DFT results

Crystal & Space group & System & Functional & Remark & Result \\
\hline
hexagonal Y$_5$Ge$_3$ & P6$_3$/mcm & at the r2SCAN equilibrium geometry & r²SCAN & - & ballistic conductance per unit area across the (0001) plane 0.200 ×10¹⁵ S/m²; ballistic conductance per unit area across the (10-10) plane 0.151 ×10¹⁵ S/m²; ballistic conductance per unit area across the (11-20) plane 0.151 ×10¹⁵ S/m²; ballistic conductance per unit area across the (10-11) plane 0.190 ×10¹⁵ S/m² \\
hexagonal Zr$_3$Al$_3$C$_5$ & P6$_3$/mmc & at the r2SCAN equilibrium geometry & LAK & - & ballistic conductance per unit area across the (0001) plane 0.0330 ×10¹⁵ S/m²; ballistic conductance per unit area across the (10-10) plane 0.283 ×10¹⁵ S/m²; ballistic conductance per unit area across the (11-20) plane 0.285 ×10¹⁵ S/m²; ballistic conductance per unit area across the (10-11) plane 0.282 ×10¹⁵ S/m² \\
orthorhombic Li$_2$Rh$_3$B$_2$ & Pbam & after r2SCAN structural relaxation, unit cell with c < a < b & r²SCAN & - & ballistic conductance per unit area across the (001) plane 0.389 ×10¹⁵ S/m²; ballistic conductance per unit area across the (100) plane 0.323 ×10¹⁵ S/m²; ballistic conductance per unit area across the (010) plane 0.287 ×10¹⁵ S/m²; ballistic conductance per unit area across the (110) plane 0.309 ×10¹⁵ S/m²; ballistic conductance per unit area across the (101) plane 0.368 ×10¹⁵ S/m²; ballistic conductance per unit area across the (011) plane 0.375 ×10¹⁵ S/m² \\
BaPdSn3 & I4mm & r2SCAN structure & LAK & - & ballistic conductance per unit area across the (001) plane 0.295 ×10¹⁵ S/m²; ballistic conductance per unit area across the (100) plane 0.406 ×10¹⁵ S/m²; ballistic conductance per unit area across the (110) plane 0.401 ×10¹⁵ S/m²; ballistic conductance per unit area across the (101) plane 0.400 ×10¹⁵ S/m²; ballistic conductance per unit area across the (111) plane 0.398 ×10¹⁵ S/m² \\
orthorhombic Sr$_3$Al$_2$Sn$_2$ & Immm & r2SCAN-optimized geometry with lattice parameters a < b < c & HSE06 & - & ballistic conductance per unit area across the (111) plane 0.201 ×10¹⁵ S/m² \\
Ca4In2N & I41/amd & r2SCAN structure & HSE06 & - & ballistic conductance per unit area across the (001) plane 0.0449 ×10¹⁵ S/m²; ballistic conductance per unit area across the (100) plane 0.220 ×10¹⁵ S/m²; ballistic conductance per unit area across the (110) plane 0.232 ×10¹⁵ S/m²; ballistic conductance per unit area across the (101) plane 0.219 ×10¹⁵ S/m²; ballistic conductance per unit area across the (111) plane 0.231 ×10¹⁵ S/m² \\
orthorhombic Ag$_2$BiO$_3$ & Pnna & r2SCAN-optimized geometry with lattice parameters a < b < c & HSE06 & its Fermi surface is small, so slight doping could change this greatly & ballistic conductance per unit area across the (001) plane 0.0197 ×10¹⁵ S/m²; ballistic conductance per unit area across the (100) plane 0.0229 ×10¹⁵ S/m²; ballistic conductance per unit area across the (010) plane 0.0489 ×10¹⁵ S/m²; ballistic conductance per unit area across the (110) plane 0.0357 ×10¹⁵ S/m²; ballistic conductance per unit area across the (101) plane 0.0243 ×10¹⁵ S/m²; ballistic conductance per unit area across the (011) plane 0.0430 ×10¹⁵ S/m² \\
cubic ScNi$_2$In & Fm-3m & at the r2SCAN equilibrium geometry & r²SCAN & - & ballistic conductance per unit area across the (001) plane 0.734 ×10¹⁵ S/m²; ballistic conductance per unit area across the (110) plane 0.819 ×10¹⁵ S/m²; ballistic conductance per unit area across the (111) plane 0.878 ×10¹⁵ S/m² \\
Al3Ir & P63/mmc & - & PBEsol & not checked against measurements; the lattice has imaginary phonons at 295 K in one or more functionals & ballistic conductance per unit area across the (0001) plane 0.400 ×10¹⁵ S/m²; ballistic conductance per unit area across the (10-10) plane 0.266 ×10¹⁵ S/m²; ballistic conductance per unit area across the (11-20) plane 0.272 ×10¹⁵ S/m²; ballistic conductance per unit area across the (10-11) plane 0.302 ×10¹⁵ S/m²; ballistic conductance per area, mean over all planes 0.317 ×10¹⁵ S/m² \\
orthorhombic ZrBi & Cmcm & r2SCAN-optimized geometry with lattice parameters a < b < c & HSE06 & - & ballistic conductance per unit area across the (001) plane 0.274 ×10¹⁵ S/m²; ballistic conductance per unit area across the (100) plane 0.243 ×10¹⁵ S/m²; ballistic conductance per unit area across the (010) plane 0.198 ×10¹⁵ S/m²; ballistic conductance per unit area across the (110) plane 0.237 ×10¹⁵ S/m²; ballistic conductance per unit area across the (101) plane 0.244 ×10¹⁵ S/m²; ballistic conductance per unit area across the (011) plane 0.234 ×10¹⁵ S/m² \\
tetragonal LiRhSn$_4$ & I4/mcm & at the r2SCAN equilibrium geometry & r2SCAN + spin-orbit coupling & - & ballistic conductance per unit area across the (001) plane 0.299 ×10¹⁵ S/m²; ballistic conductance per unit area across the (100) plane 0.142 ×10¹⁵ S/m²; ballistic conductance per unit area across the (110) plane 0.141 ×10¹⁵ S/m²; ballistic conductance per unit area across the (101) plane 0.212 ×10¹⁵ S/m²; ballistic conductance per unit area across the (111) plane 0.191 ×10¹⁵ S/m² \\
L10 NbIr & - & - & TASK & not checked against measurements; the lattice has imaginary phonons at 295 K in one or more functionals & ballistic conductance per unit area across the (001) plane 1.12 ×10¹⁵ S/m²; ballistic conductance per unit area across the (100) plane 1.19 ×10¹⁵ S/m²; ballistic conductance per unit area across the (110) plane 1.32 ×10¹⁵ S/m²; ballistic conductance per unit area across the (101) plane 1.28 ×10¹⁵ S/m²; ballistic conductance per unit area across the (111) plane 1.33 ×10¹⁵ S/m²; ballistic conductance per area, mean over all planes 1.27 ×10¹⁵ S/m² \\
half-Heusler MgPdSb & F-43m & r2SCAN structure & r2SCAN + spin-orbit coupling & - & ballistic conductance per unit area across the (001) plane 0.620 ×10¹⁵ S/m²; ballistic conductance per unit area across the (110) plane 0.619 ×10¹⁵ S/m²; ballistic conductance per unit area across the (111) plane 0.656 ×10¹⁵ S/m² \\
A15 V$_3$Ir & - & at the r2SCAN equilibrium geometry & PBEsol & - & ballistic conductance per unit area across the (001) plane 0.598 ×10¹⁵ S/m²; ballistic conductance per unit area across the (110) plane 0.591 ×10¹⁵ S/m²; ballistic conductance per unit area across the (111) plane 0.609 ×10¹⁵ S/m² \\
orthorhombic TaPd$_2$ & Immm & - & HSE06 & not checked against measurements & ballistic conductance per unit area across the (001) plane 0.497 ×10¹⁵ S/m²; ballistic conductance per unit area across the (100) plane 0.904 ×10¹⁵ S/m²; ballistic conductance per unit area across the (010) plane 0.879 ×10¹⁵ S/m²; ballistic conductance per unit area across the (110) plane 0.888 ×10¹⁵ S/m²; ballistic conductance per unit area across the (101) plane 0.889 ×10¹⁵ S/m²; ballistic conductance per unit area across the (011) plane 0.828 ×10¹⁵ S/m² \\
cubic Ti$_3$AuH$_3$ & Pm-3n & at the r2SCAN equilibrium geometry & r2SCAN + spin-orbit coupling & - & ballistic conductance per unit area across the (001) plane 0.423 ×10¹⁵ S/m²; ballistic conductance per unit area across the (110) plane 0.422 ×10¹⁵ S/m²; ballistic conductance per unit area across the (111) plane 0.440 ×10¹⁵ S/m² \\
tetragonal ReGa$_3$ & P4$_2$/mnm & at the r2SCAN equilibrium geometry & HSE06 & - & ballistic conductance per unit area across the (001) plane 0.244 ×10¹⁵ S/m²; ballistic conductance per unit area across the (100) plane 0.227 ×10¹⁵ S/m²; ballistic conductance per unit area across the (110) plane 0.208 ×10¹⁵ S/m²; ballistic conductance per unit area across the (101) plane 0.234 ×10¹⁵ S/m²; ballistic conductance per unit area across the (111) plane 0.229 ×10¹⁵ S/m² \\
hexagonal niobium monosulfide & P-6m2 & - & HSE06 & not checked against measurements & ballistic conductance per unit area across the (0001) plane 1.07 ×10¹⁵ S/m²; ballistic conductance per unit area across the (10-10) plane 0.835 ×10¹⁵ S/m²; ballistic conductance per unit area across the (11-20) plane 0.839 ×10¹⁵ S/m²; ballistic conductance per unit area across the (10-11) plane 0.952 ×10¹⁵ S/m²; ballistic conductance per area, mean over all planes 0.925 ×10¹⁵ S/m² \\
hexagonal LiPt & P-6m2 & at the r2SCAN equilibrium geometry & r²SCAN & - & ballistic conductance per unit area across the (0001) plane 0.248 ×10¹⁵ S/m²; ballistic conductance per unit area across the (10-10) plane 0.900 ×10¹⁵ S/m²; ballistic conductance per unit area across the (11-20) plane 0.949 ×10¹⁵ S/m²; ballistic conductance per unit area across the (10-11) plane 0.805 ×10¹⁵ S/m² \\
MAX-phase V$_2$GaC & - & - & LAK & not checked against measurements & ballistic conductance per unit area across the (0001) plane 0.419 ×10¹⁵ S/m²; ballistic conductance per unit area across the (10-10) plane 0.708 ×10¹⁵ S/m²; ballistic conductance per unit area across the (11-20) plane 0.702 ×10¹⁵ S/m²; ballistic conductance per unit area across the (10-11) plane 0.703 ×10¹⁵ S/m²; ballistic conductance per area, mean over all planes 0.631 ×10¹⁵ S/m² \\
Pd3Bi2S2 & I213 & r2SCAN structure & PBEsol & - & ballistic conductance per unit area across the (001) plane 0.250 ×10¹⁵ S/m²; ballistic conductance per unit area across the (110) plane 0.252 ×10¹⁵ S/m²; ballistic conductance per unit area across the (111) plane 0.258 ×10¹⁵ S/m² \\
HfOsSi & P-62m & - & RPBE & not checked against measurements; the lattice has imaginary phonons at 295 K in one or more functionals & ballistic conductance per unit area across the (0001) plane 0.790 ×10¹⁵ S/m²; ballistic conductance per unit area across the (10-10) plane 0.258 ×10¹⁵ S/m²; ballistic conductance per unit area across the (11-20) plane 0.255 ×10¹⁵ S/m²; ballistic conductance per unit area across the (10-11) plane 0.691 ×10¹⁵ S/m²; ballistic conductance per area, mean over all planes 0.498 ×10¹⁵ S/m² \\
MoNiP8 & P-31c & r2SCAN structure & HSE06 & its Fermi surface is small, so slight doping could change this greatly; this method found a gap on its coarse mesh, which may be false & ballistic conductance per unit area across the (0001) plane 0.0509 ×10¹⁵ S/m²; ballistic conductance per unit area across the (10-10) plane 0.0270 ×10¹⁵ S/m²; ballistic conductance per unit area across the (11-20) plane 0.0271 ×10¹⁵ S/m²; ballistic conductance per unit area across the (10-11) plane 0.0336 ×10¹⁵ S/m² \\
MgGa2 & P63/mmc & r2SCAN structure & HSE06 & - & ballistic conductance per unit area across the (0001) plane 0.375 ×10¹⁵ S/m²; ballistic conductance per unit area across the (10-10) plane 0.470 ×10¹⁵ S/m²; ballistic conductance per unit area across the (11-20) plane 0.484 ×10¹⁵ S/m²; ballistic conductance per unit area across the (10-11) plane 0.462 ×10¹⁵ S/m² \\
C16 Zr$_2$Rh & - & at the r2SCAN equilibrium geometry & PBEsol & the lattice has imaginary phonons at 295 K in one or more functionals & ballistic conductance per unit area across the (001) plane 0.631 ×10¹⁵ S/m²; ballistic conductance per unit area across the (100) plane 0.692 ×10¹⁵ S/m²; ballistic conductance per unit area across the (110) plane 0.690 ×10¹⁵ S/m²; ballistic conductance per unit area across the (101) plane 0.691 ×10¹⁵ S/m²; ballistic conductance per unit area across the (111) plane 0.704 ×10¹⁵ S/m² \\
tetragonal ditantalum silicide & I4/mcm & at the r2SCAN equilibrium geometry & HSE06 & - & ballistic conductance per unit area across the (001) plane 0.506 ×10¹⁵ S/m²; ballistic conductance per unit area across the (100) plane 0.411 ×10¹⁵ S/m²; ballistic conductance per unit area across the (110) plane 0.418 ×10¹⁵ S/m²; ballistic conductance per unit area across the (101) plane 0.466 ×10¹⁵ S/m²; ballistic conductance per unit area across the (111) plane 0.469 ×10¹⁵ S/m² \\
Ca5Hg3 & I4/mcm & r2SCAN structure & HSE06 & - & ballistic conductance per unit area across the (001) plane 0.379 ×10¹⁵ S/m²; ballistic conductance per unit area across the (100) plane 0.305 ×10¹⁵ S/m²; ballistic conductance per unit area across the (110) plane 0.322 ×10¹⁵ S/m²; ballistic conductance per unit area across the (101) plane 0.338 ×10¹⁵ S/m²; ballistic conductance per unit area across the (111) plane 0.337 ×10¹⁵ S/m² \\
B11 TiCu & - & at the r2SCAN equilibrium geometry & HSE06 & - & ballistic conductance per unit area across the (001) plane 0.404 ×10¹⁵ S/m²; ballistic conductance per unit area across the (100) plane 0.683 ×10¹⁵ S/m²; ballistic conductance per unit area across the (110) plane 0.643 ×10¹⁵ S/m²; ballistic conductance per unit area across the (101) plane 0.645 ×10¹⁵ S/m²; ballistic conductance per unit area across the (111) plane 0.623 ×10¹⁵ S/m² \\
half-Heusler NiZnSb & - & at the r2SCAN equilibrium geometry & LAK & - & ballistic conductance per unit area across the (001) plane 0.748 ×10¹⁵ S/m²; ballistic conductance per unit area across the (110) plane 0.737 ×10¹⁵ S/m²; ballistic conductance per unit area across the (111) plane 0.784 ×10¹⁵ S/m² \\
cubic Li$_2$RhIn & F-43m & at the r2SCAN equilibrium geometry & PBEsol & - & ballistic conductance per unit area across the (001) plane 0.726 ×10¹⁵ S/m²; ballistic conductance per unit area across the (110) plane 0.684 ×10¹⁵ S/m²; ballistic conductance per unit area across the (111) plane 0.687 ×10¹⁵ S/m² \\
tetragonal Hf$_2$Au & I4/mmm & at the r2SCAN equilibrium geometry & HSE06 & - & ballistic conductance per unit area across the (001) plane 0.258 ×10¹⁵ S/m²; ballistic conductance per unit area across the (100) plane 0.355 ×10¹⁵ S/m²; ballistic conductance per unit area across the (110) plane 0.388 ×10¹⁵ S/m²; ballistic conductance per unit area across the (101) plane 0.349 ×10¹⁵ S/m²; ballistic conductance per unit area across the (111) plane 0.383 ×10¹⁵ S/m² \\
orthorhombic LuNiAl$_2$ & Cmcm & r2SCAN-optimized geometry with lattice parameters a < c < b & r2SCAN + spin-orbit coupling & - & ballistic conductance per unit area across the (001) plane 0.321 ×10¹⁵ S/m²; ballistic conductance per unit area across the (100) plane 0.551 ×10¹⁵ S/m²; ballistic conductance per unit area across the (010) plane 0.372 ×10¹⁵ S/m²; ballistic conductance per unit area across the (110) plane 0.545 ×10¹⁵ S/m²; ballistic conductance per unit area across the (101) plane 0.504 ×10¹⁵ S/m²; ballistic conductance per unit area across the (011) plane 0.379 ×10¹⁵ S/m² \\